compound, space group, system, theory, remark, result, observed
alpha-Ga2O3, R-3c, -, PBE, -, energy of formation -1.79 eV/atom, Ga2O3 (C2/m): formation enthalpy = -259.9 kcal/mol (298 K)
TiTaSe2Te2, P-6m2, -, PBE, doubtful: it includes the strain energy of another functional's geometry, energy of formation -0.73 eV/atom, -
KSn2Cl5, I4/mcm, 4 GPa, PBEsol, -, hole mass (harmonic mean over directions) 0.970 m_e, -
CsCl-type ScPt, -, -, r2SCAN, -, bulk modulus 150 GPa, -
ordered Zr0.125Ti0.875Si, Pmmm, "ε_[100] = +2%, uniaxial", PBEsol, -, longest distance from Si to its first shell of neighbours 2.874 Å; mean transverse strain -0.518 %, -
Na6CSe, Pmmm, -, WC, -, energy of formation 0.12 eV/atom, -
Bi2FeAlO6, R3, +1.5% (0001) biaxial strain, PBE, -, net moment 0.50 μB/atom, -
Sn2HfZrO6, P4mm, -, r2SCAN, -, energy of formation -2.68 eV/atom, -